Calculated properties

dissociation of adsorbed Ru(tmm)(CO)3 into adsorbed Ru(CO)3 and adsorbed tmm on Ru(10-15) bearing 8.9 O atoms per nm², 1.69 nm² cell, tmm: trimethylenemethane
functional: rev-vdW-DF2
remark: the layer has a lower arrangement that the search missed; the layer rearranges into a higher form than its reference, and a lower one may exist; the search may have missed a lower arrangement of the layer
Ru-C distance in the transition state (breaking bond): 3.45 Å
magnitude of the transition state's imaginary frequency (rigid slab): 82 cm-1
net Bader charge on the adsorbate in the transition state: -0.41 e
zero-point correction to the forward barrier: -0.06 eV